Computed values

HfSnS3Te (Cm), neutral S-on-Te antisite (next to 3 Hf), 24-atom cell, from the pure elements by PET-OMat-S (machine-learned potential) (remark: doubtful: it includes the strain energy of another functional's geometry) → E_f -1.14 eV
trigonal TaSn3S2Se6 (No. 156), neutral vacant Ta site, 48-atom cell, from the pure elements by rVV10 → E_f 2.06 eV